First-principles data

Task: estimate the r²SCAN+rVV10 result for a top Pb atom (originally bonded to 7 F) carrying 2 Me2amd (the surface has 2 F fewer; Me2amd = N,N'-dimethylacetamidinate) on β-PbF2 (111) surface (1.35 nm² supercell).
Answer: Bader charge of the Pb atom 1.48 e, total Bader charge of the ligands -1.39 e, outward displacement of the Pb atom 0.03 Å, length of the Pb atom's shortest bond to the surface 2.40 Å and number of the Pb atom's remaining bonds to the surface 3

Task: estimate the DFT-r2SCAN result for an O atom (bonded to 2 In and 3 Zn; to 1 In and 3 Zn without the defect; 3.81 Å from the defect) at interstitial H (charge -1; as a hydroxyl; nearest metals In at 2.6 Å, Zn at 2.7 Å, In at 2.7 Å, Zn at 2.9 Å and Zn at 2.9 Å) in amorphous oxide of In and Zn in the atomic ratio 1:3 (remark: such values missed their lab check; a learned potential made the glass; it may ionize in a larger cell; metals trap two of the electrons, and in HSE06 such forms are almost never as stable as charge +1; includes a lasting rearrangement of the glass).
Answer: quadrupole coupling C_Q of ¹⁷O -2.87 MHz and field-gradient asymmetry η 0.65

Q: What does DD-PBE0 give for a-InGaZnO4 with interstitial H (EF at CBM, ½H2 as reference state, 168-atom structure no. 5) (remark: a learned potential made the glass; not checked against measurements)?
A: The formation energy at the most stable site (charge -1, counting only the hydride at -1) is 0.05 eV.

Q: What does transition-state theory on r²SCAN+rVV10 give for the etch step Br2(g) → Br (on a further Si) + Br (on a further Si), with the surface's Si-Si parted (the first reaction of Br2 near the Si-Si back bond of (*Si)SiF3; once the site has reacted with 2 F2) on Si(100)-2×1 with the dangling bond of every dimer atom saturated by one F (cell area 1.18 nm²) (remark: this method missed its lab check on barriers; another bond may react more easily)?
A: The log10 of the rate of crossing the barrier in s⁻¹ (from the gas at 1 Torr, per free site, 25 °C) is -2.8, the log10 of the rate of crossing the barrier in s⁻¹ (from the gas at 1 Torr, per free site, 250 °C) is -0.8, the log10 of the rate of crossing the barrier in s⁻¹ (from the gas at 1 Torr, per free site, 600 °C) is 0.4, the log10 of the rate constant of crossing the barrier in s⁻¹ (from the adsorbed state, 25 °C) is 3.5, the log10 of the rate constant of crossing the barrier in s⁻¹ (from the adsorbed state, 250 °C) is 7.1 and the log10 of the rate constant of crossing the barrier in s⁻¹ (from the adsorbed state, 600 °C) is 9.0.

Q: What does ωB97X-D3(BJ) give for the gas-phase abstraction Ru(CH2CHCHCH2)(PhEt) + NH2 → Ru(cyclo[C(CH2CH2)CHCHCHCHCH])(CH2CHCHCH2) + NH3 (PhEt: ethylbenzene)?
A: The reaction entropy at 298 K and 1 bar is 2.8 J/(mol K) and the zero-point contribution to the reaction enthalpy is 0.9 kJ/mol.

Q: What does harmonic transition-state theory on r²SCAN+rVV10//rev-vdW-DF2 give for the reaction Cu(P(CH3)3)(Cp)* → Cu(cyclo[CCHCHCHCH])(P(CH3)3)* + H* on Al-terminated θ-CuAl2(001) precovered with 21.9 Cu per nm² (supercell area of 1.83 nm²) (remark: the same calculation in rev-vdW-DF2 missed its lab check on clean surfaces' barriers; the layer has a lower arrangement that the search missed; the surface itself rearranges; the layer is metastable; may be too fast, as any rise to the separated fragments isn't counted)?
A: The log10 of the reaction probability per collision from the gas (300 °C) is 0.0.

Q: What does DLPNO-CCSD(T)/CBS//B3LYP-D4 plus ωB97M-V/SMD solvation give for the aqueous cleavage of the Si-C bond of SiF3-CH2F (a cluster model of a low-k film, as made or after a plasma) by OH⁻ (3 further explicit waters, etchant at 1 mol/L, associative path) (remark: this method missed its lab check; the change with temperature is unreliable)?
A: The log10 of the Eyring rate per bond in s⁻¹ (80 °C, 1 mol/L of etchant) is -8.8.

Q: What does LAK on r²SCAN geometries give for an O atom (bonded to 3 Ga; 3.33 Å from the defect) at an O vacancy (charge +2; the missing O was bonded to 3 Ga; nearest metals Ga at 1.9 Å, Ga at 2.1 Å, Ga at 2.4 Å, Ga at 3.5 Å and Ga at 3.5 Å) in amorphous Ga2O3 (remark: such values missed their lab check; a learned potential made the glass)?
A: The quadrupole coupling C_Q of ¹⁷O is 5.21 MHz.

Task: estimate the DFT-r2SCAN result for an In atom (bonded to 6 O; 2.76 Å from the defect) at interstitial H (charge +1; as a hydroxyl; nearest metals Zn at 2.2 Å, Zn at 2.4 Å, Zn at 2.6 Å, Zn at 2.7 Å and In at 2.8 Å) in amorphous In-Zn oxide (In:Zn = 1:5) (remark: such values missed their lab check, which had only other elements; a learned potential made the glass).
Answer: quadrupole coupling C_Q of ¹¹⁵In -95 MHz and field-gradient asymmetry η 0.47

Q: What does r²SCAN+rVV10//rev-vdW-DF2 give for the reaction Ti(N(CH3)2)3(Cp)* → Ti(N(CH3)2)3* + (Cp)* on N/Ti-terminated TiN(100) (remark: this method puts whole depositions too far uphill)?
A: The reaction energy (each species adsorbed separately) is -1.02 eV.

Task: estimate the DFT-HSE06 result for a pair made of Ca on the Ga site and In on the Ga site in gallium mononitride (charge 0, spin 1/2, about C1 symmetry, nucleus: Ca with 4 N at 2.20 to 2.26 Å, part of the defect, 2.26 Å from the atom with the most spin).
Answer: quadrupole coupling eQVzz/h of ⁴³Ca -3.73 MHz, field-gradient asymmetry η 0.46, net spin on the atom (in its Voronoi cell) 0.042 electrons, net s spin on the atom (in its PAW sphere) 0.003 electrons, net p spin on the atom (in its PAW sphere) 0.012 electrons and net d spin on the atom (in its PAW sphere) 0.027 electrons

Task: estimate the ωB97M-V//ωB97X-D3(BJ) result for gaseous BCl2(hmds) (name: (bis(trimethylsilyl)amino)dichloroborane).
Answer: change in the cation's energy on relaxing from the neutral's geometry -0.79 eV

Task: estimate the PW6B95-D3(BJ)//ωB97X-D3(BJ) result for the formation of CoH(CH3)Cl2 from CoCl2 and CH4 by gas-phase oxidative addition (remark: the same calculation in ωB97M-V missed its lab check on transition metals' reaction enthalpies; spin-contaminated; a species has a lower, rearranged form).
Answer: reaction enthalpy at 298 K 222.8 kJ/mol

Q: What does DFT-r2SCAN give for Zn2SnO4 (P4122) with 12.5% Al substitution for Zn (3.1×10²¹ cm⁻³) (periodic dopant array (neutral), site among 6 O, lattice not relaxed for doping (undoped r2SCAN)) (remark: not checked against measurements)?
A: The change from spin-orbit coupling in the Fermi level's depth in the band (undoped host with as many electrons in rigid bands) is -0.001 eV.

Q: What does optB86b-vdW on r²SCAN geometries give for Ga diffusion by exchange with a vacancy in hafnium(IV) carbide (space group Fm-3m) (C-site substitutional–vacancy pair, vacancy also on the C site) (remark: not checked against measurements)?
A: The solute-vacancy binding energy (positive if they attract) is 0.06 eV.

Q: What does r²SCAN with semicore states give for an O atom (bonded to 4 In at 2.12 to 2.25 Å) in amorphous In2O3 (defect-free, quenched sample 6) (remark: such values missed their lab check; a learned potential made the glass)?
A: The quadrupole coupling C_Q of ¹⁷O is -2.25 MHz.